Computed values

Compound  System  Method  Remark  lg of the substrate-to-substrate uptake rate ratio, Cu(111) divided by SiO₂, T = 150 °C  lg of the substrate-to-substrate uptake rate ratio, Cu(111) divided by SiO₂, T = 250 °C
bare Cu(111) versus amorphous SiO2 with 4.1 OH per nm²  initial uptake of pentakis(dimethylamido)tantalum after the inhibitor (dimethylamino)trimethylsilane (100 Pa; a full layer wherever it stays), precursor at 10 Pa  transition-state theory on rev-vdW-DF2//r2SCAN+rVV10 (no better than guessing on published processes)  this method missed its lab check on sticking probabilities; first steps on ideal surfaces, not a film's selectivity; one patch of a glass that a learned potential made; the slab has a lower form; this approach missed its lab check on selectivity; uptake on Cu(111) may be too high; uptake on SiO2 may be too high  43.5  35.5